Simulation summary

## reaction Rh(CO)* → Rh* + CO* on Si-terminated MnP-type RhSi(011) (axes b < a < c) precovered with 2.5 Cl per nm², 1.58 nm² cell
harmonic transition-state theory on rev-vdW-DF2 results
remark: this method missed its lab check on clean surfaces' barriers
log10 k_fwd (s⁻¹) at 200 °C: -2.4
log10 k_fwd (s⁻¹) at 300 °C: 0.3
log10 k_fwd (s⁻¹) at 400 °C: 2.1
log10 of the reverse rate constant in s⁻¹ at 300 °C, per site at unit coverages: 6.9